{"formula": "HfTiN2", "sg": "R-3m", "xc": "DFT (r2SCAN)", "formation enthalpy [eV per atom]": -1.89}